DFT results

We ran r2SCAN on an O atom (bonded to 4 Zn at 1.88 to 2.01 Å) in amorphous In-Zn-O with In:Zn = 1:5 (melt-quench model no. 4, without defects) (remark: such values missed their lab check; a learned potential made the glass) and found that its quadrupole coupling C_Q of ¹⁷O is 1.19 MHz and its field-gradient asymmetry η is 0.43.

When an O atom (bonded to 3 Ga; to 1 In and 2 Ga without the defect; 1.62 Å from the defect) at interstitial H (charge -1; as a hydroxyl; nearest metals Ga at 2.6 Å, In at 2.7 Å, Ga at 2.8 Å, Ga at 2.9 Å and Ga at 3.2 Å) in amorphous In-Ga oxide (In:Ga = 1:5) is calculated with HSE06 on r2SCAN geometries (remark: such values missed their lab check; a learned potential made the glass; metals trap two of the electrons, and in HSE06 such forms are almost never as stable as charge +1; includes a lasting rearrangement of the glass), the quadrupole coupling C_Q of ¹⁷O is -3.59 MHz.

When an O atom (bonded to 1 In and 2 Ga at 1.86 to 2.25 Å) in amorphous In-Ga-O with In:Ga = 1:2 (melt-quench model no. 6, without defects) is calculated with r2SCAN (remark: such values missed their lab check; a learned potential made the glass), the quadrupole coupling C_Q of ¹⁷O is 6.01 MHz and the field-gradient asymmetry η is 0.20.

When an O atom (bonded to 2 Ga and 2 Zn at 1.86 to 2.17 Å) in amorphous In-Ga-Zn oxide (In:Ga:Zn = 1:2:1) (defect-free, quenched sample 7) is calculated with HSE06 on r2SCAN geometries (remark: such values missed their lab check; a learned potential made the glass; the sign means little, as η is near 1), the quadrupole coupling C_Q of ¹⁷O is 1.15 MHz.